Simulation summary

Within HSE06+D3(BJ), Al2Ga2SSe5 (Cm) is found to have a calculated energy gap of 1.35 eV.

Within BEEF-vdW, Na2MgZrSeS3 (P1) is found to have a calculated energy gap of 0.98 eV.

Within DFT (PBEsol), Zr4Ti3Al5V4 (I4mm) is found to have a density of 5.277 g/cm³, a nearest-neighbor distance averaged over all atoms of 2.708 angstrom, a cell parameter a of 5.914 angstrom, a c of 15.24 angstrom and an avg. 1NN shell distance (Al site) of 2.893 angstrom.

Within DFT (PBEsol), Zr3MoCo2Cu2 (P4mm) is found to have a density of states within about 0.2 eV of the Fermi energy of 0.666 states/eV per atom, a VRH shear modulus G of 49.26 GPa, an E_VRH of 133.8 GPa, a C11 of 239.5 GPa, a C12 of 103.4 GPa and a C13 of 136.3 GPa.

Ta5Cr2 (R-3m) (under biaxial strain of +1.5% in the (0001) plane) was studied in optPBE-vdW, where its calculated energy gap equals 0.00 eV.

Within r²SCAN+D3(BJ), InTe2 (P-3m1) is found to have an average volume per atom of 29.8 Å3/atom.

Within TM, Ti4ZrSe10 (P-3m1) (sheared by +2.25% between the [1-100] and [11-20] axes) is found to have a density of states within about 0.4 eV of the Fermi energy of 0.329 states/eV per atom.

NiRu7 (P-6m2) (under biaxial strain of -1.5% in the (10-10) plane) was studied in mTASK, where its density of states within about 0.2 eV of the Fermi energy equals 1.014 states/eV per atom.

Within DFT (r2SCAN), PtFeCo6 (Cmmm) is found to have a lowest q = 0 optical phonon frequency ν_opt (minus sign if imaginary) of 92.14 cm-1.

ZrTe2O6 (P-3m1) was studied in DD-RSH-CAM, where its calculated minimum direct band gap equals 6.035 eV.

AlBiS (Cmc21) (-3% biaxial strain in (001), no Poisson relaxation) was studied in DFT (r2SCAN), where its density of states within about 0.2 eV of the Fermi energy equals 0.119 states/eV per atom and its average in-plane stress (tensile positive) equals -3.482 GPa.

Mg2C (Fm-3m) (-2.25% biaxial strain in the (001) plane) was studied in hybrid DFT (HSE06), where its density equals 2.658 g/cm³, its nearest-neighbor distance averaged over all atoms equals 2.309 angstrom, its shortest bond length from C to its first coordination sphere equals 2.309 angstrom, its longest center-to-vertex distance in the C coordination polyhedron equals 2.309 angstrom and its strain perpendicular to the (001) plane equals 0.035 %. In the lab, unstrained Mg2C (cubic, Fm-3m) shows a density of 2.503 g/cm³.